Si dangling bond (backed by three C) with added Br near the interface of nitrided SiO2 on the polar faces of 4H-SiC, 0.7 Å into 4H-SiC from interface 1, Si face (0001) of 4H-SiC against nitrided SiO<sub>2</sub>
functional: HSE06 hybrid DFT
remark: one site in one model; the site was built around H, so may be tight; a lower structure may be missing; its depth differs with its charge; not checked against measurements
passivation reaction energy E<sub>r</sub> w.r.t. Br<sub>2</sub> molecules, with the Fermi energy at the centre of the 4H-SiC band gap (negative values exothermic): -2.07 eV
passivation energy ΔE<sub>pass</sub> with HBr as precursor and 1/2 H<sub>2</sub> as by-product (negative = exothermic), E<sub>F</sub> at midgap of 4H-SiC: -1.52 eV